GGA-PBEsol run on monoclinic NbTi₃O₈ (P2/m, #10) finished: density = 4.721 g/cm³, mean distance to the nearest neighbour = 1.964 Å, lattice constant a = 4.659 Å, lattice constant b = 2.951 Å, lattice constant c = 9.325 Å, β of the conventional cell = 90.56 °
rVV10 run on monoclinic Pb₂SnTiS₆ (Pm, #6) finished: density = 4.916 g/cm³, mean distance to the nearest neighbour = 2.491 Å, lattice constant a = 4.739 Å, lattice constant b = 4.694 Å, lattice constant c = 11.75 Å, β of the conventional cell = 91.21 °
GGA-PBE run on orthorhombic InGaAsSb (Pmm2, #25) finished: density = 5.303 g/cm³, mean distance to the nearest neighbour = 2.627 Å, lattice constant a = 4.360 Å, lattice constant b = 4.393 Å, lattice constant c = 6.232 Å, mean distance from the Ga site to its 4 nearest neighbours = 2.624 Å
GGA-PBEsol run on monoclinic Zn₂Cd₂SeTe₃ (C2, #5) finished: density = 5.787 g/cm³, mean distance to the nearest neighbour = 2.573 Å, lattice constant a = 13.67 Å, lattice constant b = 6.194 Å, lattice constant c = 6.188 Å, β of the conventional cell = 116.5 °
GGA-PBEsol run on monoclinic K₂WO₄ (C2/m, #12), at 9 GPa finished: density = 5.427 g/cm³, mean distance to the nearest neighbour = 2.002 Å, shortest distance from O to its first shell of neighbours = 1.779 Å, longest distance from O to its first shell of neighbours = 1.842 Å, change in volume = -21.84 %; vs expt.: K2WO4 (monoclinic, C2/m) at ambient pressure: density = 4.208 g/cm³
GGA-PBEsol run on hexagonal Al₃V₃P₈ (P6̄, #174) finished: density = 2.934 g/cm³, mean distance to the nearest neighbour = 2.308 Å, lattice constant a = 9.368 Å, lattice constant c = 3.586 Å, mean distance from the P site to its 3 nearest neighbours = 2.336 Å
GGA-PBE run on Mg2Cd3S4Se (R3m) finished: density = 3.842 g/cm³, mean distance to the nearest neighbour = 2.521 Å, lattice constant a = 4.178 Å, lattice constant c = 50.86 Å, mean distance from the Cd site to its 4 nearest neighbours = 2.576 Å
rev-vdW-DF2 run on trigonal NbSn₄S₈Se₂ (P3m1, #156) finished: density = 4.759 g/cm³, mean distance to the nearest neighbour = 2.592 Å, lattice constant a = 3.657 Å, lattice constant c = 29.59 Å, mean distance from the Nb site to its 6 nearest neighbours = 2.541 Å